Nb_5/m-HfO2(-111) (clean surface), most stable 3D or vertical isomer by r²SCAN+rVV10 => min. d(Nb–Nb), intracluster 2.42 Å, closest contact with a surface O atom 2.17 Å, sum of the Bader charges of the cluster atoms 0.98 e, μ_spin(cluster), Hirshfeld 0.9 μ_B, binding energy of the cluster to the surface, relative to the free cluster in the same frozen geometry (positive if bound) 7.88 eV
Si on Ga's site with added H near the interface of amorphous Al2O3 on β-Ga2O3(-201), 2.3 Å from interface 1 on the β-Ga2O3 side by r²SCAN (remark: one site in one model; shallow levels aren't counted; its depth differs with its charge) => stable charge across the gap of β-Ga2O3 2 e
single oxygen vacancy flanked by 2 N that substitute for 2 O, near the interface of amorphous HfO2 on amorphous InGa3Zn2O8, within non-crystalline HfO2, 0.2 Å from interface no. 1 by HISS (remark: one site in one model; a nearby site is lower; a lower state of another sort isn't counted; includes a wider rearrangement of the stack; the same calculation in HSE06 missed its lab check) => thermodynamic charge-state transition energy (+6/+5) measured from the valence band top of amorphous InGa3Zn2O8 1.73 eV
initially clean ZrN(100) after adsorption of 1.2 O atoms per nm², removal of one surface atom as NO(g), cell area 0.84 nm² by r²SCAN+rVV10 (remark: not checked against measurements; a rebuilt layer, which a real surface needn't reach; an upper bound) => energy required for removal at the least strongly held site found, any ligands being taken from the surface 8.28 eV
trigonal Pd2Al3 [P-3m1, trigonal], Ni2Al3-type (D5₁₃), [10-10] uniaxial-stress tension by PBEsol => σ_true at 15% tensile strain 14.2 GPa, σ_true at 17.5% tensile strain 14.5 GPa, σ_true at 20% tensile strain 14.4 GPa, σ_true at 22.5% tensile strain 14.3 GPa, σ_true at 25% tensile strain 13.9 GPa
tungstenite (WS2) [P63/mmc, hexagonal], H–Mo defect pair (H(i)–Mo(W)), 2H polytype, at the measured lattice, charge -1, atom: S with 1 H at 1.45 Å, 2 W at 2.42 to 2.43 Å and 1 Mo at 2.73 Å, 1.4 Å from the defect by r²SCAN => ground-state Bader charge of S -0.48 e, change in S Bader charge relative to the perfect crystal 0.20 e
the reaction SiH3Cl* → SiH3* + Cl* on Si-terminated NiSi2(111) precovered with 7.8 CO per nm², 1.15 nm² cell by harmonic transition-state theory on optB88-vdW//rev-vdW-DF2 (remark: the same calculation in rev-vdW-DF2 missed its lab check on clean surfaces' barriers; the layer has a lower arrangement that the search missed; the surface itself rearranges; counts from the reactant's rearranged layer; the top may be too high, as its layer is in a higher form than the reactant's; the layer is metastable) => log10 of the probability of reaction per impinging gas molecule at 300 °C, provided the layer does not block it -10.8
Ga/Gd co-substituted wurtzite AlN with cation-site fractions of 8.33% Ga and 8.33% Gd, σ = 0, Al40Ga4Gd4N48 SQS (one configuration), homogeneous P reversal, wurtzite → h-BN-like → inverted wurtzite by r²SCAN+rVV10 (remark: this method missed its lab check; real films switch at far lower fields) => ideal coercive field from the steepest point of the switching energy profile, forward 32.2 MV/cm, intrinsic coercive field for backward switching, from the steepest slope of the energy path 32.1 MV/cm